{"compound": "hydroxylated hexagonal La2O3(0001), with 10.0 OH per nm²", "system": "surface O atom (bonded to 2 La, and to Si of the adsorbate; 0.1 Å above the adsorbate-free surface's top heavy atom) beside reacted SiCl4 (split into Cl3Si (on O) and Cl (on La)), coverage 0.83 per nm²", "method": "r2SCAN+rVV10", "remark": "one of several forms of this termination; the surface is metastable, as it has a lower form; other products may be lower", "length of the shortest oxygen–lanthanum bond [Å]": 2.53, "maximum O–La bond length [Å]": 2.54, "oxygen–silicon bond distance to the adsorbate [Å]": 1.57}